NbW2Mo5 (I4/mmm); PBEsol; C33: 486.4 GPa; C44: 97.10 GPa; Poisson's ratio (Hill): 0.318; isotropic aggregate V<sub>P</sub>: 5.902 km/s; transverse sound velocity v<sub>t</sub> of the polycrystalline aggregate: 3.052 km/s; Debye temperature from elastic constants: 406.7 K
TaHf2S2Se4 (P3m1); rVV10; C33: 46.45 GPa; C44: 12.17 GPa; Poisson's ratio (Hill): 0.236
trigonal K<sub>3</sub>HF<sub>2</sub> (P-3m1); LDA; C33: 49.14 GPa; C44: 23.24 GPa; Poisson's ratio (Hill): 0.268; isotropic aggregate V<sub>P</sub>: 4.839 km/s; transverse sound velocity v<sub>t</sub> of the polycrystalline aggregate: 2.724 km/s; Debye temperature from elastic constants: 343.9 K
hexagonal Ti<sub>4</sub>C<sub>2</sub>SSe (P-6m2); HSE06; C33: 378.4 GPa; C44: 161.9 GPa; Poisson's ratio (Hill): 0.211; isotropic aggregate V<sub>P</sub>: 8.327 km/s; transverse sound velocity v<sub>t</sub> of the polycrystalline aggregate: 5.039 km/s; Debye temperature from elastic constants: 711.2 K